Computed values

crystal  symmetry  system  theory  remark  result
TiNbCSn  P-3m1  -  HSE12s  -  average DOS within approximately ±0.4 eV of the Fermi level 0.399 states/eV per atom
Sc4Rh2CuZn  R-3m  neutral Zn vacancy, 32-atom cell  HSE12s  -  average DOS within approximately ±0.4 eV of the Fermi level 0.544 states/eV per atom
Ni2Cu3Ag3Al2  Pm  -  GGA-PBEsol  -  average DOS within approximately ±0.4 eV of the Fermi level 0.633 states/eV per atom; electron spin polarization in an energy window around EF -12.44 %; max. atomic spin moment ms 0.183 μ_B; ΔE_mix vs. R3m NiCu3Al and R3m NiAg3Al 27.25 meV/atom
VMo5Ge2  P-4m2  neutral O interstitial, 32-atom cell  LDA  -  average DOS within approximately ±0.4 eV of the Fermi level 0.520 states/eV per atom
La8Ge5Bi  I-4  Ga_Ge center (site 1 of 2), 1 in 10  GGA-PBEsol  -  average DOS within approximately ±0.4 eV of the Fermi level 0.692 states/eV per atom
Al2CuHf  P4/mmm  -  SG4  -  average DOS within approximately ±0.4 eV of the Fermi level 0.372 states/eV per atom
CuPd2Ca2  Immm  neutral v_Pd center, 30-atom cell  HSE  -  average DOS within approximately ±0.4 eV of the Fermi level 0.296 states/eV per atom
Ti5Zr3N8  R-3m  C_N center (site 3 of 4), 4.17% C  TASK  -  average DOS within approximately ±0.4 eV of the Fermi level 0.353 states/eV per atom
ZnScGe  P63/mmc  -  GGA-PBEsol  -  average DOS within approximately ±0.4 eV of the Fermi level 0.246 states/eV per atom
Ti3Hf2N4  P-3m1  Mn_Ti center (3-fold site), 1 in 12  r²SCAN+rVV10  -  average DOS within approximately ±0.4 eV of the Fermi level 0.393 states/eV per atom; electron spin polarization in an energy window around EF 0.33 %; max. atomic spin moment ms 3.468 μ_B
Al5Co2  P63/mmc  Ga_Al center (next to 10 Al and 3 Co), 1 in 20  LDA  -  average DOS within approximately ±0.4 eV of the Fermi level 0.284 states/eV per atom
Pb12AuAgBa2  I4/mmm  -  r²SCAN  -  average DOS within approximately ±0.4 eV of the Fermi level 0.372 states/eV per atom; ΔE_mix vs. P4/mmm BaAgPb6 and P4/mmm BaAuPb6 -0.720 meV/atom
RhPtPdSn  Pmmm  neutral Rh-on-Sn antisite, 32-atom cell  N12  -  average DOS within approximately ±0.4 eV of the Fermi level 1.008 states/eV per atom
Mn8Ta3Hf  P3m1  Co_Mn center (site 4 of 4), 12.5% Co  HSE  doubtful: the cells may be in different spin or electronic states, so their differences needn't come from the stated change  average DOS within approximately ±0.4 eV of the Fermi level 0.421 states/eV per atom; electron spin polarization in an energy window around EF 18.41 %; total magnetization of the cell 20.58 μ_B
In8FeLa2  P4/mmm  Mn_Fe center, 1 in 4  r²SCAN+rVV10  not the ground state  average DOS within approximately ±0.4 eV of the Fermi level 0.487 states/eV per atom; electron spin polarization in an energy window around EF -13.78 %; total magnetization of the cell 10.63 μ_B; max. atomic spin moment ms 3.883 μ_B
L12 Ir3Ti  Pm-3m  Pt_Ti center, 1 in 8  HSE  -  average DOS within approximately ±0.4 eV of the Fermi level 0.522 states/eV per atom